Computed values

Q: What does CCSD(T)//PBE0-D3(BJ) give for the gas-phase reaction TiBr(NMe2)3 → Ti(NMe2)3 + Br?
A: The BDE at 298 K is 430.6 kJ/mol.

Q: What does ωB97M-V//PBE0-D3(BJ) give for the gas-phase reaction MoF5(NEtMe) → MoF5 + NEtMe (remark: not checked against measurements; unsure, as CCSD(T) disagrees)?
A: The BDE at 298 K is 180.4 kJ/mol, the ΔG_rxn at 298 K and 1 bar is 122 kJ/mol, the ΔG_rxn at 500 K and 1 bar is 81 kJ/mol and the ΔG_rxn at 700 K and 1 bar is 41 kJ/mol.